DFT results

HSE06//r2SCAN+rVV10 run on initially clean Ge(100)-p(2×2) with buckled dimers after adsorption of 4.7 Br atoms per nm², 1.28 nm² cell (remark: r2SCAN+rVV10 missed its lab check on level shifts) finished: shift of the vacuum level from the unmodified surface (against the potential deep in the slab) = 1.09 eV
CCSD(T)//ωB97X-D3(BJ) run on the gas-phase dissociative ionization e⁻ + BCl(NMe2) → BCl⁺ + NMe2 + 2 e⁻ (remark: not checked against measurements) finished: thermochemical threshold energy at 0 K = 13.56 eV
optB88-vdW//rev-vdW-DF2 run on the reaction Si2H6* → SiH3SiH2* + H* on Si-terminated tetragonal MoSi2(112) precovered with 19.4 Mo per nm², 1.24 nm² cell (remark: the same calculation in rev-vdW-DF2 missed its lab check on clean surfaces' barriers; an adsorbed state may be short-lived; a pose with a barely broken bond is lower; the surface itself rearranges; the layer rearranges into a lower form than its reference; only an estimate, as no saddle converged) finished: reverse activation barrier from the separately adsorbed products = 0.91 eV
PBEsol on HSE06 geometries run on InGaZnO4 in P2/m, Zn on In's site, Ga and Zn ordered in rows, charge 0, spin 1/2, on the In site with 6 O at a mean 2.19 Å, about C2h symmetry, nucleus: Zn with 6 O at 2.04 to 2.29 Å, part of the defect, 2.04 Å from the atom with the most spin finished: quadrupole coupling eQVzz/h of ⁶⁷Zn = 7.72 MHz, net spin on the atom (in its Voronoi cell) = 0.094 electrons
ωB97X-D3(BJ) run on transition state of the gas-phase ligand exchange Ru(EtCp)(dmpd) + Al(CH3)3 → Ru(EtCp)(CH3) + Al(dmpd)(CH3)2, singlet path, step 1 of 2; dmpd: 2,4-dimethylpentadienyl finished: magnitude of the imaginary frequency = 84 cm-1, total Hirshfeld charge on the first reactant's atoms = 0.32 e
HSE06 on r2SCAN+rVV10 geometries run on tetragonal (P42/nmc) phase of ZrO2 doped with Dy on 18.8% of cation sites, with 4.69% of the O sites vacant for charge compensation, stress-free, one quasi-random Zr26Dy6O61 cell (remark: not checked against measurements; the polar phase is strongly distorted; a more distorted form of the stress-free polar phase is lower; nearer to cubic than to tetragonal; 4f levels left out) finished: highest filled level relative to the polar Pca21 phase's (aligned at the anions) = 0.04 eV, lowest empty level relative to the polar Pca21 phase's (aligned at the anions) = 0.43 eV
RPBE//rev-vdW-DF2 run on Ti(N(CH3)2)2 adsorbed on Si-terminated C49-TiSi2(021) (axes a < c < b) (remark: the same calculation in rev-vdW-DF2 missed its lab check) finished: formation energy (against Ti(s), CH4(g), NH3(g) and H2(g)) = 3.02 eV
r²SCAN run on monoclinic HfO2 in P21/c, lithium–carbon defect pair (Li_i–C_O), in its lowest form at each charge (remark: not checked against measurements) finished: lowest principal value of the elastic dipole (positive if it expands the crystal) (charge -1, Fermi level at the valence band top) = 5.9 eV, middle principal value of the elastic dipole (positive if it expands the crystal) (charge -1, Fermi level at the valence band top) = 6.8 eV, highest principal value of the elastic dipole (positive if it expands the crystal) (charge -1, Fermi level at the valence band top) = 19.6 eV
rev-vdW-DF2 run on F in place of one Ir atom 1.8 Å below the Ir(100) surface (remark: this method missed its lab check on pure metals; the real surface reconstructs, unlike this one) finished: substitution energy (F taken from gaseous HF minus ½ H2, Ir returned to solid Ir) = 4.42 eV, segregation energy (from the like site 3.8 Å deep, negative if this site is favored) = 0.03 eV
harmonic transition-state theory on optB88-vdW//rev-vdW-DF2 run on the reaction CH3CHCHC* → CH3CCHC* + H* on Si-terminated HfSi(210) (axes b < c < a) (remark: the same calculation in rev-vdW-DF2 missed its lab check on barriers) finished: log10 of the forward rate constant in s⁻¹ (200 °C) = 2.1, log10 of the forward rate constant in s⁻¹ (300 °C) = 4.0, log10 of the forward rate constant in s⁻¹ (400 °C) = 5.3, log10 of the backward rate constant in s⁻¹ (300 °C, per site at unit coverages) = 4.9
HSE06-D3(BJ)//r2SCAN+rVV10 run on a-Al2O3 (7.2 OH/nm²), MoO2Cl2 adsorbed on a full inhibitor layer of methanethiol (bound by MeSH + OH* → CH3S* + H2O; 4.5 per nm²), less one molecule per cell,, 1.11 nm² cell (remark: not checked against measurements; includes a rearrangement of the surface; one patch of a glass that a learned potential made; the slab has a lower form) finished: molecular adsorption energy (negative if bound) = -1.63 eV
r²SCAN run on single Pb atom inserted into an amorphous SiCN:H network with 39 at.% H, charge +1, mean over cells' lowest sites (remark: this method missed its lab check; the glass is a bond-switching model; charge or spin leaves the guest in some cells) finished: distance from Pb to its nearest atom = 2.42 Å
HSE run on hexagonal wurtzite Al0.67Sc0.33N having Mg on 6.25% of its cation sites and compensating vacancies on 2.08% of its N sites, stress-free, one quasi-random Al29Sc16Mg3N47 cell, single domain (remark: not checked against measurements) finished: piezoelectric constant e33 = 2.66 C/m², piezoelectric constant e31 = -0.66 C/m², piezoelectric constant e15 = -0.25 C/m², piezoelectric constant e31,f of a clamped film = -2.49 C/m²
r2SCAN with HSE06 band edges run on sinoite (Si2ON2), arsenic atom occupying a silicon lattice site (remark: a charge may not be stable; an unsure finite-size correction; the carriers may be the host's own; the host's gap may be too narrow; this method missed its lab check) finished: transition level above valence band (-3/-4) = 6.51 eV, transition level below conduction band (-3/-4) = 0.10 eV
RPBE//rev-vdW-DF2 run on the reaction SiF2CH3* → CH3* + SiF2* on Co/Si-terminated CoSi(100) (remark: not checked against measurements) finished: reaction energy (each species adsorbed separately) = 0.42 eV
unimolecular rate theory on PBE0-D3(BJ) run on gaseous cyclo[CH2CH2CH2CH2CH2CH2CHCH], 10 Pa in 100 Pa of N2 (remark: the same calculation in ωB97M-V missed its lab check on main-group rates; faster routes may be missing) finished: log10 of the total one-step unimolecular decomposition rate in s⁻¹ (100 °C) = -23.4, log10 of the total one-step unimolecular decomposition rate in s⁻¹ (200 °C) = -15.7, log10 of the total one-step unimolecular decomposition rate in s⁻¹ (300 °C) = -10.7, log10 of the total one-step unimolecular decomposition rate in s⁻¹ (400 °C) = -7.1, temperature at which the total one-step unimolecular decomposition rate reaches 0.01 s⁻¹ = 615 °C
dielectric-dependent range-separated hybrid r2SCAN run on C on S's site in free-standing monolayer 1T-SnS2 (remark: such values missed their lab check) finished: transition level above valence band (0/-1) = 2.19 eV, transition level below conduction band (0/-1) = 1.39 eV, transition level relative to the vacuum level (0/-1) = -5.83 eV
r2SCAN+rVV10 run on wurtzite-type AlN with magnesium substituted on 8.33% and hafnium on 8.33% of the cation sites, (0001) film at +2% biaxial strain, one quasi-random Al40Mg4Hf4N48 cell (remark: this method missed its lab check) finished: electromechanical coupling kt² = 19.2 %
GGA-PBEsol run on diffusion of the W self-interstitial along the (112)[1-10] symmetric tilt grain boundary in C11b WSi2 (remark: not checked against measurements; a path might leave an antisite behind; may depend on the cell's width) finished: migration barrier (along [11-1]) = 2.80 eV, migration barrier in the easiest direction minus the bulk's = 0.68 eV, migration barrier in the easiest direction minus the bulk's, plus the segregation energy = -5.97 eV
transition-state theory on rev-vdW-DF2//r2SCAN+rVV10 run on amorphous Si3N4 with surface densities of 4.3 NH2 and 4.3 NH per nm², reaction N-H* + Hf(NMe2)4 → N-Hf(NMe2)3* + HNMe2 (Hf(NMe2)4 = tetrakis(dimethylamido)hafnium) at a full inhibitor layer of butylamine (bound by BuNH2 → C4H11N*; 1.7 per nm²), less one molecule per cell,, 1.16 nm² cell, gas at 10 Pa (remark: not checked against measurements; its edge-sharing tetrahedra may be unusually reactive; one patch of a glass that a learned potential made; the slab has a lower form; with estimated vibrations) finished: Arrhenius activation energy of the reaction from the adsorbed state (250 °C) = 0.34 eV, log10 of the rate constant of the reaction from the adsorbed state in s⁻¹ (250 °C) = 9.8, log10 of the reaction probability per collision (250 °C) = -3.1
a collision-limit estimate on CCSD(T)//PBE0-D3(BJ) run on the gas-phase reaction GeH3(OSiMe3) → GeH3 + OSiMe3 (remark: not checked against measurements) finished: log10 of an upper bound on the high-pressure rate constant in s⁻¹ (200 °C) = -30.4, log10 of an upper bound on the high-pressure rate constant in s⁻¹ (300 °C) = -21.9, log10 of an upper bound on the high-pressure rate constant in s⁻¹ (400 °C) = -15.9
r2SCAN ΔSCF on HSE06 geometries run on a-HfO2/a-Al2O3 stack, Hf atom (bonded to 6 O at 2.01 to 2.40 Å; 2.3 Å from the defect's centre; 4.8 Å into the amorphous HfO2 from the interface) at an O vacancy (charge +2; 3.1 Å into the amorphous HfO2 from the interface) in a stack (remark: atoms' shifts narrowly missed their lab check; one small model of the interface; the frozen core made Hf's shifts 21% too large in test molecules) finished: core-level Hf 4f binding-energy shift (relative to the mean line inside the amorphous HfO2 without the defect) = 0.53 eV
HSE run on Si, arsenic in an interstitial position, charge +1 (remark: from a small supercell, whose images affect the defect strongly) finished: distance from As to Si (the nearest Si) = 2.36 Å, stretching force constant between As and Si (the nearest Si) = 7.8 eV/Å², distance from As to Si (the 2nd nearest Si) = 2.41 Å, stretching force constant between As and Si (the 2nd nearest Si) = 5.7 eV/Å², distance from As to Si (the 3rd to 4th nearest Si) = 2.48 Å, stretching force constant between As and Si (the 3rd to 4th nearest Si) = 4.6 eV/Å²
HSE run on monoclinic HfZrO4 in Pc, silver atom occupying a hafnium lattice site, an ordered alloy, in its lowest form at each charge (remark: not checked against measurements) finished: transition level above valence band (-1/-2) = 1.79 eV, pressure coefficient of the transition level's height above the valence band (-1/-2) = 31 meV/GPa, pressure coefficient of the transition level's depth below the conduction band (-1/-2) = -20 meV/GPa
GGA-PBEsol run on wurtzite-type AlN with calcium substituted on 16.7% and zirconium on 16.7% of the cation sites, (0001) film at -1% biaxial strain, one quasi-random Al32Ca8Zr8N48 cell, single domain (remark: not checked against measurements) finished: piezoelectric constant e33 = 1.69 C/m², piezoelectric constant e31 = -0.81 C/m², piezoelectric constant e15 = -0.42 C/m², piezoelectric constant e31,f of a clamped film = -1.72 C/m²
HISS run on missing O atom near the interface of amorphous SiO2 with amorphous InGaZnO4, 1.3 Å into the amorphous InGaZnO4 from interface 1, at a site bonded to 1 Ga + 2 In, Fermi level at the VBM of amorphous InGaZnO4, against O2 molecules (remark: one site in one model; not converged with the cell's size; not checked against measurements) finished: formation energy (charge 0) = 4.05 eV
LDA + Kubo-Greenwood on PBEsol geometries run on cubic Rh in Fm-3m, phosphorus atoms randomly occupying rhodium lattice sites, 12.0 per 100 lattice sites, atoms at rest, averaged over directions (remark: not checked against measurements; many defects may have changed form on relaxing) finished: residual resistivity = 54.0 μΩ cm, residual resistivity per defect concentration = 4.5 μΩ cm per % of sites
r2SCAN+rVV10 run on tetragonal (P42/nmc) phase of Hf0.5Zr0.5O2 doped with Gd on 6.25% of cation sites, with 1.56% of the O sites vacant for charge compensation, clamped to the polar phase's (001) plane at +2% biaxial strain, in its own lowest orientation, one quasi-random Hf15Zr15Gd2O63 cell (remark: not checked against measurements; the tetragonal cell is distorted, and is tetragonal only on average) finished: mean optical permittivity = 4.61
ωB97M-V/SMD//B3LYP-D4 run on fifth intermediate in the aqueous cleavage of the Si-N bond of Si(NH2)2F-NHSiH3 (a cluster model of silicon nitride) by H2F3⁻, 3 further explicit waters, etchant at 1 mol/L, associative path; at this point: adduct finished: Si-N Wiberg bond order (bond to the leaving group) = 0.46, intrinsic atomic orbital charge on the central Si = 1.85 e, intrinsic atomic orbital charge on the leaving N = -0.97 e, Si-O Wiberg bond order (new bond) = 0.65
r2SCAN + T-matrix and Boltzmann transport run on c-In2O3, magnesium atom occupying an indium lattice site, C2-symmetric In site, charge -1, no free-carrier scattering (remark: this method missed its lab check on dopants that give free carriers; the defect's scattering is probably a little low) finished: threshold defect concentration (lowering the lattice thermal conductivity at 300 K by 10%) = 2.2e+20 cm⁻³
HSE run on dangling orbital on nitrogen bridging two Si atoms close to where nitrided SiO2 meets the (001) face of silicon, 2.0 Å into the amorphous SiO2 from interface 2 (remark: one site in one model; one charge is only metastable; this method missed its lab check) finished: vertical level above valence band of Si (charge 0 to -1) = 0.85 eV, relaxation energy after the vertical transition (charge 0 to -1) = 1.09 eV, mass-weighted displacement ΔQ between the charge states (0/-1) = 2.3 amu^½ Å
RPBE + a wind-force scattering model run on hexagonal Ru in P63/mmc, exchange of a solute In atom with a neighboring Ru vacancy, 2.7 Å jump with fractional vector 1, 1, 0 (remark: the same calculation in r2SCAN missed its lab check; its sign is often wrong in transition metals) finished: electron-wind coefficient K, the wind's effective charge times the resistivity (negative if pushed along the electron flow) (current along the jump) = 58 μΩ cm